First-principles data

We ran PBE+D3(BJ) on a two-dimensional (2D) nanosheet of lead oxide PbO (Pmn2₁, #31) (3 layers thick) and found that its valence band maximum below the vacuum level is 4.57 eV.
When the (11-20) surface of Lu (P63/mmc) (5.3 Å film) is calculated with DFT-PBE, the average distance from each atom to its closest neighbor is 3.288 Å, the film thickness measured between the outermost atomic centers is 3.330 Å and the minimum interatomic distance is 3.288 Å.
When a Zn-for-Si substitution in A15 Mo₃Si (1 out of 8) is calculated with PET-MAD-S 1.6 (machine-learned potential), the energy of substitution is 1.09 eV.
We ran DFT-PBEsol on intermetallic FePtPd (P1, #1) and found that its calculated energy band gap is 0.00 eV.
We ran DFT-PBE on Ge2BiSbTe5 (Cm) (remark: doubtful: the gap is so narrow that the bands may be crossed or inverted) and found that its calculated energy band gap is 0.11 eV.
When the cesium manganese cobalt sulfide Cs₄MnCoS₄ (I222, #23) is calculated with DFT-PBE, the mass density is 3.860 g/cm^3, the average distance from each atom to its closest neighbor is 2.813 Å, the unit-cell parameter a is 6.402 Å, the unit cell dimension b is 7.435 Å, the cell length c is 13.99 Å and the average bond length from Mn to its 4 closest atoms is 2.443 Å.
We ran DFT (r2SCAN) on the (10-10) surface of delafossite InCuO2 (R-3m) (5.8 Å film) and found that its vacuum work function is 5.72 eV.
When ordered Sn₀.₂₅Si₀.₂₅Ge₀.₅S₂ (C2, #5) is calculated with DFT-PBE, the reciprocal of the direction-averaged inverse hole effective mass is 0.900 m_e and the excess enthalpy over a mechanical mixture of C2 SiGe₃S₈ and C2 Sn₃SiS₈ is 2.839 meV/atom.
When the cesium yttrium cadmium nitride CsYCdN₂ (P222, #16) is calculated with DFT-PBEsol, the volume per atom is 25.1 A^3/atom.
When intermetallic Th₂Al (I4/mcm, #140) is calculated with DFT-PBEsol, the ΔE_f is -0.22 eV/atom.
We ran vdW-DF-cx on a neutral Li vacancy (4-fold site) in NaLi3H8N4 (I-4) (32-atom cell) and found that its total magnetic moment per cell is 1 μB and its largest on-site spin moment is 0.140 μB.
We ran DFT-PBE on the (112̄0) facet of gadolinium silver sulfide GdAgS₂ (R3m, #160) (4.4 Å thick) and found that its valence band maximum below the vacuum level is 4.74 eV.
When the (110) surface of tetragonal zircon BiVO4 (I41/amd) (10.5 Å film) is calculated with BLYP (remark: doubtful: it includes the strain energy of another functional's geometry), the surface energy γ is 0.36 J/m2.
When the barium strontium sulfide BaSrS₃ (I4₁md, #109) is calculated with DFT (r2SCAN), the ΔE_f is -1.88 eV/atom.
When the (100) facet of ordered CdS₀.₄Se₀.₄Te₀.₂ (Imm2, #44) (8.6 Å thick) is calculated with DFT-PBEsol, the calculated energy band gap is 1.50 eV.
We ran DFT-PBEsol on a neutral Pb-on-Ag antisite defect (3-fold site) in silver lead oxide Ag₅Pb₂O₆ (P3̄1m, #162) (vs. pure elements, 26 atoms/cell) and found that its defect formation enthalpy ΔH_f is -0.67 eV.
When the (112̄0) facet of ordered AlP₀.₅As₀.₅ (R3m, #160) (9.9 Å thick) is calculated with PBE+D3, the E_vac − E_CBM is 4.58 eV.
When Ti2SiGe (C2/m) is calculated with DFT (r2SCAN), the volume per atom is 15.2 A^3/atom.
We ran DFT (LDA) on Al (Fm-3m) and found that its electronic density of states near the Fermi level (within about 0.2 eV) is 0.380 states/eV per atom and its average band velocity magnitude at E_F is 14.97 10⁵ m/s.
When the neutral B vacancy in lanthanum rhodium boride LaRh₃B₂ (P6/mmm, #191) (vs. pure elements, 36 atoms/cell) is calculated with DFT-PBEsol, the defect formation enthalpy ΔH_f is 0.97 eV.
When a (112̄0) slab of ordered In₀.₅Al₀.₅P (approx. thickness: 8 Å, orientation: {110} (parent cubic basis), substitution: N for outermost P) is calculated with HSE03, the calculated E_g (direct) is 1.546 eV.
We ran DFT (r2SCAN) on an As-for-Se substitution (next to 3 Ti) in ordered Ti₀.₅Hf₀.₅Se₂ (P3̄m1, #164) (doped with 25% arsenic) and found that its electronic density of states near the Fermi level (within about 0.4 eV) is 0.346 states/eV per atom.
When Bi substituting for Ge (site 5 of 5) in SiGe (Cm) (1 in 15) is calculated with AM05 (remark: doubtful: it includes the strain energy of another functional's geometry), the energy of substitution is 1.60 eV.
When an Al-for-Hg substitution (site 2 of 5) in cadmium mercury telluride CdHg₅Te₆ (P1, #1) (1 out of 10) is calculated with DFT-PBEsol, the unit-cell parameter a is 4.499 Å, the unit cell dimension b is 7.582 Å, the cell length c is 11.21 Å, the ⟨d_NN⟩ (dopant site, 4-fold coordination) is 2.674 Å and the change in cell volume per atom is -2.176 %.
We ran DFT-PBE on the (101̄0) facet of intermetallic AuCuSn₂ (P3̄m1, #164) (7.3 Å thick) (remark: doubtful: it includes the strain energy of another functional's geometry) and found that its surface energy γ is 0.73 J/m2.
We ran PET-MAD-S 1.6 (machine-learned potential) on ordered Hf₀.₇₅Zr₀.₂₅NbN₂ (P6̄m2, #187) and found that its C44 is 164.0 GPa, its maximum phonon frequency at Γ (simulation cell) is 665.7 cm-1, its excess enthalpy over a mechanical mixture of P6̄m2 HfNbN₂ and P6̄m2 ZrNbN₂ is -0.815 meV/atom, its VRH Poisson's ratio is 0.198, its isotropic aggregate V_P is 6.788 km s⁻¹ and its transverse wave speed c_T in a polycrystalline solid is 4.165 km s⁻¹.
When the (101̄0) facet of NiAs-type MgTe (P6₃/mmc, #194) (11.0 Å thick) is calculated with DFT-PBE, the valence band maximum below the vacuum level is 5.67 eV.
We ran TPSS on a Cd-for-Al substitution (next to 2 Ir and 6 Rh) in intermetallic IrRh₂Al₃ (C2/m, #12) (1 out of 12) (remark: doubtful: it includes the strain energy of another functional's geometry) and found that its energy of substitution is 2.13 eV.
When the neutral N vacancy in hexagonal GaN (Ga-rich chemical potentials, 36 atoms per supercell, biaxial ε_∥ = +2% in (0001)) is calculated with PET-OMat-S (machine-learned potential), the defect formation enthalpy ΔH_f is 1.80 eV.
We ran PET-OMat-S (machine-learned potential) on intermetallic BeTa₃Ga (Cmmm, #65) and found that its Hill-averaged shear modulus G_H is 92.43 GPa, its Young's modulus (Voigt–Reuss–Hill average) is 235.4 GPa, its VRH Poisson's ratio is 0.273, its isotropic aggregate V_P is 4.721 km s⁻¹, its transverse wave speed c_T in a polycrystalline solid is 2.637 km s⁻¹ and its Debye temperature from elastic constants is 350.3 K.
When ordered Hf₀.₅Zr₀.₅GeO₄ (C2, #5) is calculated with DFT (r2SCAN), the unit-cell parameter a is 6.875 Å, the unit cell dimension b is 10.53 Å and the cell length c is 4.862 Å.
We ran DFT (r2SCAN) on a neutral C interstitial in Nb6CN2 (P-3m1) (36-atom cell) and found that its electronic density of states near the Fermi level (within about 0.4 eV) is 0.400 states/eV per atom.